Within HSE06, CSe2 (Cmce) (remark: doubtful: it includes the strain energy of another functional's geometry) is found to have an energy relative to the P42/mnm structure of -7.80 meV/atom.